Relaxed structures from a DFT study of Al(CH3)3 adsorbed on Ru(0001) precovered with 2.5 acac per nm²

They can include metastable forms and reference structures, such as a clean host or a free molecule. Learned potentials proposed many of the starting structures, and made any amorphous part.

A slab (AlC23H37O8Ru100), relaxed in rev-vdW-DF2 with the first 50 atoms held:
169
Lattice="13.5531 0 0 -6.7765 11.7373 0 0 0 25" pbc="T T F"
Ru 0 1.565 6
Ru 2.711 1.565 6
Ru 5.421 1.565 6
Ru 8.132 1.565 6
Ru 10.842 1.565 6
Ru -1.355 3.912 6
Ru 1.355 3.912 6
Ru 4.066 3.912 6
Ru 6.777 3.912 6
Ru 9.487 3.912 6
Ru -2.711 6.26 6
Ru 0 6.26 6
Ru 2.711 6.26 6
Ru 5.421 6.26 6
Ru 8.132 6.26 6
Ru -4.066 8.607 6
Ru -1.355 8.607 6
Ru 1.355 8.607 6
Ru 4.066 8.607 6
Ru 6.776 8.607 6
Ru -5.421 10.955 6
Ru -2.711 10.955 6
Ru 0 10.955 6
Ru 2.711 10.955 6
Ru 5.421 10.955 6
Ru 1.355 0.782 8.138
Ru 4.066 0.782 8.138
Ru 6.777 0.782 8.138
Ru 9.487 0.782 8.138
Ru 12.198 0.782 8.138
Ru 0 3.13 8.138
Ru 2.711 3.13 8.138
Ru 5.421 3.13 8.138
Ru 8.132 3.13 8.138
Ru 10.843 3.13 8.138
Ru -1.355 5.477 8.138
Ru 1.355 5.477 8.138
Ru 4.066 5.477 8.138
Ru 6.777 5.477 8.138
Ru 9.487 5.477 8.138
Ru -2.711 7.825 8.138
Ru 0 7.825 8.138
Ru 2.711 7.825 8.138
Ru 5.421 7.825 8.138
Ru 8.132 7.825 8.138
Ru -4.066 10.172 8.138
Ru -1.355 10.172 8.138
Ru 1.355 10.172 8.138
Ru 4.066 10.172 8.138
Ru 6.777 10.172 8.138
Ru -0.01 1.545 10.259
Ru 2.714 1.55 10.28
Ru 5.425 1.57 10.274
Ru 8.117 1.564 10.263
Ru 10.843 1.558 10.255
Ru -1.351 3.916 10.293
Ru 1.351 3.924 10.269
Ru 4.077 3.914 10.27
Ru 6.768 3.914 10.277
Ru 9.495 3.913 10.275
Ru -2.704 6.252 10.278
Ru -0.007 6.258 10.275
Ru 2.716 6.258 10.29
Ru 5.428 6.257 10.294
Ru 8.141 6.263 10.28
Ru -4.061 8.605 10.28
Ru -1.357 8.6 10.291
Ru 1.348 8.61 10.267
Ru 4.084 8.596 10.273
Ru 6.786 8.598 10.282
Ru -5.415 10.957 10.285
Ru -2.707 10.953 10.271
Ru 0.006 10.957 10.291
Ru 2.712 10.962 10.259
Ru 5.428 10.951 10.275
Ru 4.065 0.756 12.314
Ru 6.775 0.784 12.314
Ru 0.053 3.09 12.327
Ru 2.725 3.121 12.304
Ru 8.145 3.121 12.301
Ru 10.823 3.105 12.322
Ru 1.348 5.452 12.311
Ru 9.488 5.45 12.321
Ru 0.029 7.823 12.34
Ru 2.718 7.846 12.296
Ru 8.158 7.858 12.324
Ru -4.094 10.193 12.324
Ru 1.393 10.178 12.329
Ru 4.057 10.17 12.305
Ru 6.815 10.152 12.316
Ru 12.183 0.74 12.448
Ru 1.359 0.805 12.365
Ru 9.46 0.824 12.378
Ru 4.075 5.457 12.356
Ru 6.819 5.483 12.36
Ru -2.709 7.812 12.358
Ru 5.429 7.847 12.373
Ru -1.358 10.205 12.362
Ru 5.436 3.089 12.468
Ru -1.347 5.441 12.514
O 2.724 9.468 13.994
O 0.543 1.957 14.136
C 11.7 1.657 14.347
H 11.654 2.791 14.256
H -1.008 9.685 14.3
C -0.512 1.122 14.426
C 4.455 3.765 14.405
O 4.203 5.083 14.365
O -2.363 7.446 14.443
O 0.489 7.541 14.382
O 5.233 7.95 14.415
H -2.658 10.603 14.401
O 9.478 0.885 14.507
H 2.36 3.103 14.497
O 7.032 5.308 14.492
C -2.145 6.077 14.451
C 5.822 3.259 14.621
C -0.802 5.55 14.663
H 9.296 5.607 14.693
C 0.354 6.372 14.895
C -1.768 10.22 14.946
C 3.336 2.95 15.014
H -6.006 11.241 15.026
C 10.553 1.155 15.109
H 3.553 1.874 15.054
H 5.861 2.294 15.137
C 6.794 4.221 15.085
H -0.756 4.566 15.141
H 10.402 4.272 15.169
C 10.276 5.362 15.153
C 2.733 9.432 15.315
H 2.395 5.897 15.39
H -5.068 8.79 15.418
H 5.829 10.967 15.405
H -1.268 11.066 15.437
C 6.621 11.73 15.363
H 1.338 11.035 15.519
C 4.849 8.058 15.613
H 0.678 9.417 15.82
C 1.403 5.931 15.872
Al -2.515 8.608 15.919
H 3.153 3.328 16.039
C 1.554 10.062 15.983
C 3.724 8.812 16.058
H 8.215 3.116 16.223
H 10.218 5.733 16.196
H 1.171 4.947 16.3
H 6.675 7.19 16.325
C -4.447 8.787 16.334
H 0.02 0.386 16.383
C 7.496 3.939 16.386
C 10.587 1.043 16.605
H 8.036 4.823 16.743
H 5.197 6.284 16.73
H 1.452 6.674 16.685
C 5.634 7.295 16.651
H 10.977 0.052 16.895
H -4.675 9.72 16.88
H 9.572 1.135 17.015
H 11.251 1.8 17.047
H 8.751 7.956 16.969
H 6.782 3.596 17.149
H 3.58 8.837 17.139
H 1.708 10.18 17.064
H -0.334 8.009 17.299
C -1.42 7.864 17.409
H -1.583 6.783 17.57
H 5.588 7.773 17.638
H -1.711 8.36 18.352

A slab (AlC23H37O8Ru100), relaxed in rev-vdW-DF2 with the first 50 atoms held:
169
Lattice="13.5531 0 0 -6.7765 11.7373 0 0 0 25" pbc="T T F"
Ru 0 1.565 6
Ru 2.711 1.565 6
Ru 5.421 1.565 6
Ru 8.132 1.565 6
Ru 10.842 1.565 6
Ru -1.355 3.912 6
Ru 1.355 3.912 6
Ru 4.066 3.912 6
Ru 6.777 3.912 6
Ru 9.487 3.912 6
Ru -2.711 6.26 6
Ru 0 6.26 6
Ru 2.711 6.26 6
Ru 5.421 6.26 6
Ru 8.132 6.26 6
Ru -4.066 8.607 6
Ru -1.355 8.607 6
Ru 1.355 8.607 6
Ru 4.066 8.607 6
Ru 6.776 8.607 6
Ru -5.421 10.955 6
Ru -2.711 10.955 6
Ru 0 10.955 6
Ru 2.711 10.955 6
Ru 5.421 10.955 6
Ru 1.355 0.782 8.138
Ru 4.066 0.782 8.138
Ru 6.777 0.782 8.138
Ru 9.487 0.782 8.138
Ru 12.198 0.782 8.138
Ru 0 3.13 8.138
Ru 2.711 3.13 8.138
Ru 5.421 3.13 8.138
Ru 8.132 3.13 8.138
Ru 10.843 3.13 8.138
Ru -1.355 5.477 8.138
Ru 1.355 5.477 8.138
Ru 4.066 5.477 8.138
Ru 6.777 5.477 8.138
Ru 9.487 5.477 8.138
Ru -2.711 7.825 8.138
Ru 0 7.825 8.138
Ru 2.711 7.825 8.138
Ru 5.421 7.825 8.138
Ru 8.132 7.825 8.138
Ru -4.066 10.172 8.138
Ru -1.355 10.172 8.138
Ru 1.355 10.172 8.138
Ru 4.066 10.172 8.138
Ru 6.777 10.172 8.138
Ru 6.787 8.594 10.247
Ru 2.714 10.959 10.25
Ru 2.708 1.547 10.274
Ru 0.005 1.57 10.293
Ru 5.422 1.561 10.307
Ru 8.141 1.566 10.277
Ru 10.844 1.567 10.265
Ru -1.357 3.921 10.253
Ru 1.358 3.917 10.291
Ru 4.048 3.916 10.282
Ru 6.771 3.917 10.26
Ru 9.5 3.914 10.252
Ru -2.707 6.273 10.297
Ru 0.005 6.265 10.292
Ru 2.707 6.263 10.281
Ru 5.416 6.264 10.272
Ru 8.126 6.288 10.276
Ru -4.066 8.603 10.292
Ru -1.356 8.606 10.263
Ru 1.343 8.597 10.28
Ru 4.08 8.611 10.255
Ru -5.425 10.952 10.25
Ru -2.716 10.956 10.271
Ru -0.004 10.956 10.275
Ru 5.417 10.962 10.256
Ru 6.844 0.795 12.348
Ru -0.024 3.15 12.34
Ru 2.731 3.061 12.343
Ru 5.449 3.172 12.336
Ru 8.157 3.183 12.28
Ru 10.881 3.16 12.318
Ru 4.078 5.467 12.298
Ru 6.796 5.481 12.303
Ru 9.475 5.498 12.33
Ru -2.685 7.815 12.331
Ru 2.727 7.87 12.334
Ru -1.34 10.191 12.341
Ru 1.369 10.154 12.306
Ru 4.056 10.196 12.282
Ru 6.767 10.181 12.284
Ru 1.302 0.746 12.394
Ru 4.125 0.791 12.442
Ru 9.486 0.805 12.424
Ru 12.181 0.757 12.393
Ru -1.353 5.481 12.378
Ru 5.35 7.83 12.446
Ru -0.027 7.851 12.353
Ru 8.1 7.856 12.406
Ru -4.065 10.145 12.406
Ru 1.396 5.456 12.462
C -1.395 3.93 14.048
O 8.197 4.715 14.025
O 3.215 1.812 14.083
O -2.061 11.22 14.064
C 8.507 0.407 14.442
O 7.252 0.864 14.363
C 2.105 1.011 14.369
H -0.519 3.349 14.436
O 5.743 3.334 14.361
C 4.536 7.534 14.413
C 5.434 8.73 14.403
C -3.231 10.543 14.375
C -4.469 11.29 14.429
C 9.603 1.385 14.487
H 11.254 3.455 14.494
H -1.331 4.961 14.491
Al 1.429 7.142 14.469
O 3.177 7.862 14.476
O 11.893 0.665 14.559
H 2.333 4.163 14.561
O 7.728 8.036 14.571
C 1.718 5.055 14.746
H 4.882 9.646 14.679
H 1.182 10.059 14.652
H 9.211 2.37 14.785
H 4.429 5.418 14.914
H -2.162 8.786 15.008
H -5.273 10.78 14.963
C 6.732 8.627 15.074
C 1.838 10.813 15.139
C 10.868 1.068 15.169
H 2.861 10.415 15.182
C 8.208 4.624 15.341
H 0.795 4.747 15.256
H 5.983 6.176 15.274
C 4.899 6.347 15.271
H 1.075 2.614 15.401
C -2.994 9.419 15.357
C 1.287 1.547 15.526
C 6.166 3.159 15.539
H 2.331 5.579 15.515
H -3.888 8.795 15.468
H 0.337 1.005 15.606
H 10.277 5.081 15.695
H 9.189 6.47 15.721
H 5.255 1.284 15.942
C 9.28 5.415 16.026
C 7.309 3.843 16.055
H 0.082 8.647 16.131
C 0.521 7.64 16.154
H 1.439 10.922 16.168
H 4.561 6.521 16.314
H -2.712 9.842 16.341
C 5.36 2.261 16.439
H -0.301 6.931 16.352
H 1.859 1.424 16.465
C 6.835 9.179 16.47
H 6.437 10.207 16.502
H 4.345 2.675 16.558
C 10.935 1.228 16.663
H 7.868 9.167 16.84
H 11.972 1.216 17.023
H 10.438 2.161 16.972
H 1.219 7.592 17.008
H 10.376 0.404 17.144
H 7.476 3.772 17.131
H 9.215 5.338 17.119
H 6.202 8.575 17.144
H 5.825 2.136 17.426

A slab (AlC23H37O8Ru100), relaxed in rev-vdW-DF2 with the first 50 atoms held:
169
Lattice="13.5531 0 0 -6.7765 11.7373 0 0 0 25" pbc="T T F"
Ru 0 1.565 6
Ru 2.711 1.565 6
Ru 5.421 1.565 6
Ru 8.132 1.565 6
Ru 10.842 1.565 6
Ru -1.355 3.912 6
Ru 1.355 3.912 6
Ru 4.066 3.912 6
Ru 6.777 3.912 6
Ru 9.487 3.912 6
Ru -2.711 6.26 6
Ru 0 6.26 6
Ru 2.711 6.26 6
Ru 5.421 6.26 6
Ru 8.132 6.26 6
Ru -4.066 8.607 6
Ru -1.355 8.607 6
Ru 1.355 8.607 6
Ru 4.066 8.607 6
Ru 6.776 8.607 6
Ru -5.421 10.955 6
Ru -2.711 10.955 6
Ru 0 10.955 6
Ru 2.711 10.955 6
Ru 5.421 10.955 6
Ru 1.355 0.782 8.138
Ru 4.066 0.782 8.138
Ru 6.777 0.782 8.138
Ru 9.487 0.782 8.138
Ru 12.198 0.782 8.138
Ru 0 3.13 8.138
Ru 2.711 3.13 8.138
Ru 5.421 3.13 8.138
Ru 8.132 3.13 8.138
Ru 10.843 3.13 8.138
Ru -1.355 5.477 8.138
Ru 1.355 5.477 8.138
Ru 4.066 5.477 8.138
Ru 6.777 5.477 8.138
Ru 9.487 5.477 8.138
Ru -2.711 7.825 8.138
Ru 0 7.825 8.138
Ru 2.711 7.825 8.138
Ru 5.421 7.825 8.138
Ru 8.132 7.825 8.138
Ru -4.066 10.172 8.138
Ru -1.355 10.172 8.138
Ru 1.355 10.172 8.138
Ru 4.066 10.172 8.138
Ru 6.777 10.172 8.138
Ru 0.006 1.547 10.271
Ru 2.717 1.55 10.283
Ru 5.429 1.567 10.278
Ru 8.126 1.558 10.277
Ru 10.841 1.561 10.258
Ru -1.353 3.914 10.269
Ru 1.353 3.918 10.27
Ru 4.073 3.914 10.277
Ru 6.77 3.912 10.278
Ru 9.494 3.913 10.271
Ru -2.706 6.255 10.272
Ru -0.008 6.264 10.273
Ru 2.716 6.258 10.288
Ru 5.428 6.256 10.296
Ru 8.138 6.264 10.28
Ru -4.062 8.606 10.279
Ru -1.356 8.598 10.292
Ru 1.348 8.613 10.268
Ru 4.087 8.596 10.274
Ru 6.784 8.595 10.288
Ru -5.417 10.957 10.281
Ru -2.707 10.954 10.271
Ru 0.008 10.959 10.294
Ru 2.715 10.969 10.267
Ru 5.423 10.955 10.271
Ru 4.083 0.752 12.311
Ru 6.79 0.779 12.326
Ru 0.013 3.138 12.293
Ru 2.692 3.113 12.332
Ru 8.154 3.111 12.303
Ru 10.822 3.13 12.3
Ru 1.343 5.457 12.305
Ru 9.483 5.454 12.316
Ru 0.026 7.828 12.345
Ru 8.154 7.849 12.322
Ru 2.717 7.851 12.296
Ru 6.8 10.142 12.314
Ru -4.077 10.176 12.319
Ru 1.392 10.185 12.335
Ru 4.052 10.169 12.301
Ru 1.358 0.776 12.38
Ru 9.509 0.82 12.405
Ru 12.23 0.799 12.431
Ru 5.439 3.086 12.444
Ru 4.062 5.456 12.354
Ru 6.816 5.474 12.367
Ru -2.713 7.812 12.357
Ru 5.425 7.836 12.381
Ru -1.359 10.202 12.362
Ru -1.353 5.434 12.51
O 2.696 9.448 13.99
H 2.252 3.052 14.32
H -1.137 9.711 14.307
C 13.158 0.553 14.427
O 0.873 1.014 14.376
C 4.365 3.778 14.397
O 4.137 5.094 14.373
C -2.146 6.046 14.434
O -2.38 7.412 14.44
O 0.468 7.55 14.396
O 5.135 7.904 14.418
O 9.767 0.857 14.55
C 12.064 1.545 14.453
O 7.004 5.248 14.493
H -2.782 10.622 14.466
C 5.711 3.244 14.625
H -1.098 2.542 14.722
C -0.792 5.539 14.652
H 9.303 5.54 14.685
H 6.874 10.186 14.679
C 3.214 2.945 14.911
C 0.334 6.392 14.923
H 3.443 1.877 15.009
C -1.894 10.21 14.989
C 10.798 1.248 15.15
H 5.728 2.269 15.122
C 6.737 4.158 15.071
H 10.438 4.205 15.083
C 10.293 5.293 15.125
C 6.239 10.972 15.144
H -0.742 4.567 15.152
H 5.201 10.619 15.176
C 2.675 9.412 15.311
H 2.348 5.859 15.44
H 8.433 8.499 15.403
H -1.385 11.036 15.505
H 1.385 11.102 15.48
C 4.739 7.973 15.616
H 0.613 9.534 15.788
H 2.907 3.351 15.894
C 1.364 5.974 15.93
Al -2.578 8.55 15.929
C 1.529 10.12 15.956
H 8.192 2.979 16.078
C 3.62 8.735 16.064
H 10.241 5.618 16.184
H 6.623 11.077 16.179
C 7.496 3.802 16.32
H 6.563 7.112 16.344
C -4.522 8.596 16.329
H 1.091 5.036 16.43
C 10.737 1.43 16.64
C 5.51 7.183 16.643
H 8.069 4.661 16.688
H 5.094 6.161 16.669
H 1.465 6.771 16.683
H -4.839 9.532 16.821
H 11.002 2.467 16.905
H 9.738 1.194 17.027
H 8.737 7.768 16.998
H 1.678 10.24 17.038
H 11.485 0.783 17.126
H 6.817 3.433 17.103
H 3.466 8.757 17.144
H -0.374 8.07 17.315
C -1.447 7.843 17.411
H -1.535 6.75 17.544
H 5.427 7.621 17.647
H -1.782 8.294 18.362

A slab (AlC23H37O8Ru100), relaxed in rev-vdW-DF2 with the first 50 atoms held:
169
Lattice="13.5531 0 0 -6.7765 11.7373 0 0 0 25" pbc="T T F"
Ru 0 1.565 6
Ru 2.711 1.565 6
Ru 5.421 1.565 6
Ru 8.132 1.565 6
Ru 10.842 1.565 6
Ru -1.355 3.912 6
Ru 1.355 3.912 6
Ru 4.066 3.912 6
Ru 6.777 3.912 6
Ru 9.487 3.912 6
Ru -2.711 6.26 6
Ru 0 6.26 6
Ru 2.711 6.26 6
Ru 5.421 6.26 6
Ru 8.132 6.26 6
Ru -4.066 8.607 6
Ru -1.355 8.607 6
Ru 1.355 8.607 6
Ru 4.066 8.607 6
Ru 6.776 8.607 6
Ru -5.421 10.955 6
Ru -2.711 10.955 6
Ru 0 10.955 6
Ru 2.711 10.955 6
Ru 5.421 10.955 6
Ru 1.355 0.782 8.138
Ru 4.066 0.782 8.138
Ru 6.777 0.782 8.138
Ru 9.487 0.782 8.138
Ru 12.198 0.782 8.138
Ru 0 3.13 8.138
Ru 2.711 3.13 8.138
Ru 5.421 3.13 8.138
Ru 8.132 3.13 8.138
Ru 10.843 3.13 8.138
Ru -1.355 5.477 8.138
Ru 1.355 5.477 8.138
Ru 4.066 5.477 8.138
Ru 6.777 5.477 8.138
Ru 9.487 5.477 8.138
Ru -2.711 7.825 8.138
Ru 0 7.825 8.138
Ru 2.711 7.825 8.138
Ru 5.421 7.825 8.138
Ru 8.132 7.825 8.138
Ru -4.066 10.172 8.138
Ru -1.355 10.172 8.138
Ru 1.355 10.172 8.138
Ru 4.066 10.172 8.138
Ru 6.777 10.172 8.138
Ru 0.012 1.574 10.29
Ru 2.704 1.554 10.264
Ru 5.432 1.568 10.275
Ru 8.129 1.566 10.252
Ru 10.856 1.572 10.257
Ru -1.352 3.907 10.341
Ru 1.336 3.898 10.302
Ru 4.061 3.906 10.278
Ru 6.758 3.914 10.254
Ru 9.492 3.907 10.266
Ru -2.707 6.256 10.276
Ru -0.004 6.256 10.285
Ru 2.716 6.256 10.279
Ru 5.414 6.265 10.27
Ru 8.121 6.269 10.261
Ru -4.066 8.608 10.272
Ru -1.361 8.607 10.271
Ru 1.361 8.601 10.283
Ru 4.07 8.597 10.278
Ru 6.771 8.607 10.285
Ru 2.703 10.95 10.259
Ru -5.421 10.957 10.259
Ru -2.717 10.966 10.262
Ru 0.01 10.955 10.274
Ru 5.435 10.963 10.271
Ru 4.105 0.781 12.3
Ru 9.512 0.788 12.323
Ru 12.182 0.769 12.308
Ru 2.735 3.092 12.317
Ru 5.438 3.118 12.304
Ru 8.159 3.175 12.331
Ru 4.087 5.437 12.341
Ru 6.813 5.472 12.298
Ru 9.437 5.496 12.311
Ru -2.73 7.843 12.347
Ru 0.004 7.841 12.332
Ru 2.748 7.812 12.336
Ru 8.126 7.83 12.309
Ru -4.072 10.189 12.349
Ru -1.37 10.201 12.302
Ru 1.36 10.189 12.349
Ru 4.106 10.21 12.328
Ru 6.784 10.183 12.309
Ru 6.775 0.783 12.428
Ru -0.026 3.076 12.425
Ru 10.77 3.11 12.38
Ru -1.385 5.487 12.393
Ru 1.365 5.452 12.357
Ru 1.339 0.785 12.489
Ru 5.473 7.805 12.462
O 9.22 2.803 14.096
H 1.974 5.656 14.159
C 9.054 1.417 14.339
O 3.093 7.788 14.339
H 2.887 3.244 14.351
O 4.365 5.237 14.449
O 0.012 7.723 14.37
O -2.696 7.828 14.427
C 4.345 8.23 14.424
O -3.955 10.298 14.448
O 1.273 10.43 14.36
H 3.888 10.395 14.354
C 7.61 1.054 14.483
C 1.32 1.671 14.514
C -0.127 6.429 14.483
C 1.124 0.233 14.562
C -1.421 5.788 14.563
C -2.648 6.55 14.63
C 0.42 11.428 14.573
C 5.476 7.34 14.669
H 3.488 1.594 14.8
O 0.228 2.488 14.756
H -1.343 10.165 14.795
C 2.641 2.29 14.907
C 1.081 5.642 14.888
H -6.669 11.708 14.888
H 6.972 1.794 14.986
H -1.445 4.791 15.002
H 9.54 4.862 14.988
C 5.281 5.948 14.979
H 8.797 6.515 15.017
C 4.457 9.631 14.96
H 5.493 9.962 15.09
H 11.004 1.107 15.24
H 0.854 4.614 15.176
H 6.33 7.808 15.164
C -4.653 11.055 15.155
C 9.688 5.92 15.26
C -0.842 11.023 15.289
H 5.227 0.12 15.388
C 9.938 0.976 15.479
H 6.853 4.595 15.463
H 1.592 6.195 15.696
H 2.967 11.667 15.735
H 2.599 2.656 15.947
H 3.922 9.674 15.928
C 6.151 5.265 15.995
H 10.841 3.627 16.329
H -0.561 10.656 16.293
H 9.711 1.594 16.368
H 9.842 5.939 16.355
H 5.52 4.629 16.634
H 6.726 5.967 16.61
C -4.485 10.977 16.639
H 5.878 11.538 16.618
Al -0.311 2.489 16.668
H -3.668 10.291 16.892
C -1.857 3.692 17.016
H 2.471 0.239 17.066
H -5.425 10.626 17.095
H -1.601 4.754 17.161
C 12.747 0.647 17.315
H 1.708 4.095 17.437
H 11.762 0.732 17.807
C 1.236 3.152 17.762
H 2.047 2.43 17.961
H 11.33 3.328 17.996
H -0.098 0.337 18.103
H 0.788 3.367 18.752

A slab (AlC23H37O8Ru100), relaxed in rev-vdW-DF2 with the first 50 atoms held:
169
Lattice="13.5531 0 0 -6.7765 11.7373 0 0 0 30" pbc="T T F"
Ru 0 1.565 6
Ru 2.711 1.565 6
Ru 5.421 1.565 6
Ru 8.132 1.565 6
Ru 10.842 1.565 6
Ru -1.355 3.912 6
Ru 1.355 3.912 6
Ru 4.066 3.912 6
Ru 6.777 3.912 6
Ru 9.487 3.912 6
Ru -2.711 6.26 6
Ru 0 6.26 6
Ru 2.711 6.26 6
Ru 5.421 6.26 6
Ru 8.132 6.26 6
Ru -4.066 8.607 6
Ru -1.355 8.607 6
Ru 1.355 8.607 6
Ru 4.066 8.607 6
Ru 6.776 8.607 6
Ru -5.421 10.955 6
Ru -2.711 10.955 6
Ru 0 10.955 6
Ru 2.711 10.955 6
Ru 5.421 10.955 6
Ru 1.355 0.782 8.138
Ru 4.066 0.782 8.138
Ru 6.777 0.782 8.138
Ru 9.487 0.782 8.138
Ru 12.198 0.782 8.138
Ru 0 3.13 8.138
Ru 2.711 3.13 8.138
Ru 5.421 3.13 8.138
Ru 8.132 3.13 8.138
Ru 10.843 3.13 8.138
Ru -1.355 5.477 8.138
Ru 1.355 5.477 8.138
Ru 4.066 5.477 8.138
Ru 6.777 5.477 8.138
Ru 9.487 5.477 8.138
Ru -2.711 7.825 8.138
Ru 0 7.825 8.138
Ru 2.711 7.825 8.138
Ru 5.421 7.825 8.138
Ru 8.132 7.825 8.138
Ru -4.066 10.172 8.138
Ru -1.355 10.172 8.138
Ru 1.355 10.172 8.138
Ru 4.066 10.172 8.138
Ru 6.777 10.172 8.138
Ru 0.014 1.572 10.274
Ru 2.712 1.56 10.259
Ru 5.433 1.564 10.285
Ru 8.126 1.566 10.252
Ru 10.852 1.573 10.256
Ru -1.355 3.914 10.326
Ru 1.339 3.903 10.279
Ru 4.063 3.905 10.276
Ru 6.759 3.916 10.256
Ru 9.487 3.909 10.264
Ru -2.707 6.263 10.28
Ru -0.009 6.26 10.29
Ru 2.715 6.258 10.281
Ru 5.414 6.266 10.271
Ru 8.12 6.272 10.261
Ru -4.064 8.613 10.286
Ru -1.362 8.608 10.28
Ru 1.358 8.599 10.288
Ru 4.068 8.597 10.28
Ru 6.771 8.606 10.289
Ru -5.412 10.948 10.254
Ru 2.7 10.949 10.259
Ru -2.721 10.961 10.269
Ru 0.006 10.956 10.277
Ru 5.43 10.956 10.268
Ru 4.094 0.798 12.312
Ru 9.512 0.789 12.325
Ru 12.175 0.773 12.29
Ru 2.747 3.094 12.3
Ru 5.416 3.11 12.313
Ru 8.161 3.178 12.333
Ru 4.084 5.431 12.342
Ru 6.818 5.474 12.301
Ru 9.435 5.499 12.303
Ru -0.001 7.836 12.345
Ru 2.743 7.81 12.338
Ru 8.129 7.822 12.316
Ru -1.379 10.2 12.314
Ru 4.1 10.209 12.326
Ru 6.786 10.182 12.303
Ru 1.336 0.79 12.443
Ru 6.783 0.783 12.431
Ru 0.005 3.077 12.389
Ru 10.76 3.118 12.368
Ru 1.369 5.441 12.358
Ru -1.392 5.474 12.407
Ru -2.726 7.836 12.366
Ru -4.07 10.205 12.386
Ru 1.357 10.186 12.351
Ru 5.467 7.808 12.469
O 9.232 2.813 14.097
H 2.005 5.538 14.148
C 9.083 1.424 14.346
O 3.083 7.78 14.342
C 0.716 0.217 14.439
C 1.171 1.65 14.427
O 0.202 2.595 14.4
O 0.015 7.657 14.383
C 4.333 8.23 14.424
O 1.28 10.428 14.368
H 3.853 10.388 14.36
C 7.638 1.055 14.493
O 4.358 5.237 14.456
C -0.095 6.359 14.486
O -2.745 7.682 14.461
O -4.267 10.358 14.514
C -1.378 5.697 14.611
C 0.432 11.434 14.568
H 13.213 0.179 14.749
C -2.614 6.428 14.733
C 5.466 7.344 14.676
H -1.356 10.19 14.732
H 2.839 2.981 14.878
C 1.125 5.586 14.894
H 6.995 1.801 14.984
H -1.365 4.691 15.039
C 5.281 5.949 14.971
C 4.427 9.631 14.969
H 8.842 6.19 15.125
H 5.459 9.972 15.106
C -5.233 10.928 15.086
H 0.893 4.567 15.221
H 6.323 7.811 15.169
H 5.219 0.139 15.337
H 11.039 1.204 15.269
H 3.153 1.266 15.251
C 2.379 2.047 15.252
H 9.786 4.669 15.337
C -0.855 11.037 15.25
H 6.869 4.597 15.409
C 9.976 1.032 15.507
C 9.798 5.762 15.459
H 1.656 6.176 15.66
H 3.04 11.722 15.785
H 3.881 9.658 15.931
C 6.174 5.255 15.963
H 2.053 2.24 16.294
H -0.608 10.65 16.256
H 9.717 1.663 16.38
H 9.92 5.993 16.534
C -5.496 10.567 16.522
H 5.558 4.605 16.603
H 6.757 5.952 16.578
H -5.084 9.576 16.751
H 6.983 10.607 16.757
H -5.001 11.311 17.171
H 0.55 4.394 18.634
H -0.312 5.933 18.757
H -1.195 4.389 18.868
C -0.27 4.911 19.164
Al 0.031 4.85 21.107
H -0.573 2.343 21.47
H 0.309 7.353 21.717
H 1.854 6.513 21.793
C 0.782 6.41 22.036
C -0.374 3.213 22.114
H -1.267 3.358 22.746
H 0.443 2.945 22.803
H 0.706 6.346 23.132
